We ran r2SCAN+U on Ni2MnTi3P6O24 (space group No. 146) and found that its P c-axis RMS displacement at 298 K is 0.074 Å, its root mean square atomic displacement (P, ⊥ c, 298 K) is 0.063 Å, its O c-axis RMS displacement at 298 K is 0.096 Å and its root mean square atomic displacement (O, ⊥ c, 298 K) is 0.097 Å.
We ran r²SCAN on SrCaCu2F8 (space group I-4) and found that its Sr c-axis RMS displacement at 298 K is 0.097 Å, its root mean square atomic displacement (Sr, ⊥ c, 298 K) is 0.094 Å, its Ca c-axis RMS displacement at 298 K is 0.099 Å, its root mean square atomic displacement (Ca, ⊥ c, 298 K) is 0.093 Å, its Cu c-axis RMS displacement at 298 K is 0.143 Å and its root mean square atomic displacement (Cu, ⊥ c, 298 K) is 0.090 Å.
When CaMnTeO6 (space group P312) is calculated with r2SCAN+U, the O c-axis RMS displacement at 298 K is 0.085 Å and the root mean square atomic displacement (O, ⊥ c, 298 K) is 0.078 Å.
We ran r2SCAN+rVV10 on Ga2Te3 (space group No. 44) and found that its rms displacement u_rms of Ga along [100] at T = 298 K is 0.124 Å, its square root of the b-axis mean-square displacement of Ga at 298 K is 0.117 Å, its Ga c-axis RMS displacement at 298 K is 0.125 Å, its rms displacement u_rms of Te along [100] at T = 298 K is 0.133 Å, its square root of the b-axis mean-square displacement of Te at 298 K is 0.115 Å and its Te c-axis RMS displacement at 298 K is 0.117 Å.
When MnZn4Te4Se (space group No. 82) is calculated with r2SCAN+rVV10, the Zn c-axis RMS displacement at 298 K is 0.123 Å, the root mean square atomic displacement (Zn, ⊥ c, 298 K) is 0.124 Å, the Mn c-axis RMS displacement at 298 K is 0.126 Å, the root mean square atomic displacement (Mn, ⊥ c, 298 K) is 0.125 Å, the Te c-axis RMS displacement at 298 K is 0.108 Å and the root mean square atomic displacement (Te, ⊥ c, 298 K) is 0.109 Å.
We ran r²SCAN on β-Li3PO4 and found that its rms displacement u_rms of Li along [100] at T = 298 K is 0.102 Å, its square root of the b-axis mean-square displacement of Li at 298 K is 0.102 Å, its Li c-axis RMS displacement at 298 K is 0.107 Å, its rms displacement u_rms of P along [100] at T = 298 K is 0.069 Å, its square root of the b-axis mean-square displacement of P at 298 K is 0.068 Å and its P c-axis RMS displacement at 298 K is 0.068 Å.
We ran r2SCAN+rVV10 on ordered CuGaTe1.5S0.5 (space group No. 5) and found that its rms displacement u_rms of Te along [100] at T = 298 K is 0.098 Å, its square root of the b-axis mean-square displacement of Te at 298 K is 0.096 Å, its Te c-axis RMS displacement at 298 K is 0.095 Å, its rms displacement u_rms of S along [100] at T = 298 K is 0.094 Å, its square root of the b-axis mean-square displacement of S at 298 K is 0.098 Å and its S c-axis RMS displacement at 298 K is 0.097 Å.
We ran r2SCAN+rVV10 on InGa2As3 (space group Cc) and found that its rms displacement u_rms of In along [100] at T = 298 K is 0.101 Å, its square root of the b-axis mean-square displacement of In at 298 K is 0.101 Å, its In c-axis RMS displacement at 298 K is 0.103 Å, its rms displacement u_rms of Ga along [100] at T = 298 K is 0.096 Å, its square root of the b-axis mean-square displacement of Ga at 298 K is 0.095 Å and its Ga c-axis RMS displacement at 298 K is 0.095 Å.